Computed values

calcium-doped ZrO<sub>2</sub> in the polar Pca2_1 phase, Ca on 3.12% of cation sites with compensating V_O on 1.56% of O sites, (111) film with ε<sub>xx</sub> = ε<sub>yy</sub> = +1% in the film plane, one quasirandom Zr<sub>31</sub>CaO<sub>63</sub> supercell, monodomain, index 1 for the long axis, index 3 for the polarization direction relative to fluorite
functional: DFT (LDA)
remark: not checked against measurements
stress-form piezoelectric constant (e33): -1.42 C m⁻²
stress-form piezoelectric constant (e31): -0.91 C m⁻²
stress-form piezoelectric constant (e32): -1.65 C m⁻²
stress-form piezoelectric constant (e15): -0.14 C m⁻²
stress-form piezoelectric constant (e24): 0.79 C m⁻²

Mg-Ta co-doped wurtzite GaN with 25% Mg and 12.5% Ta on the cation sites, fully relaxed, single Ga<sub>30</sub>Mg<sub>12</sub>Ta<sub>6</sub>N<sub>48</sub> SQS, single domain
functional: DFT (LDA)
remark: not checked against measurements
stress-form piezoelectric constant (e33): 1.36 C m⁻²
stress-form piezoelectric constant (e31): -0.46 C m⁻²
stress-form piezoelectric constant (e15): -0.28 C m⁻²
piezoelectric modulus e<sub>31</sub>,f of a laterally clamped film: -1.01 C m⁻²